First-principles data

HSE run on gallium arsenide (GaAs), nitrogen at the arsenic position paired with gallium on the arsenic site, charge 0, spin 1, about Cs symmetry, nucleus: As with 4 Ga at 2.44 to 2.56 Å, 3.81 Å from the atom with the most spin, mean of 2 alike (remark: the ground state is unsure; the isotropic part lacks core polarization; in a test radical the isotropic part was over 25% off the all-electron value) finished: A_iso(⁷⁵As) = 26.2 MHz, b(⁷⁵As) (anisotropic hf term, A∥ = a + 2b) = 6.42 MHz